Calculated properties

formula; method; theoretical band-gap energy [eV]
alpha-CuV2O6; LDA; 0.00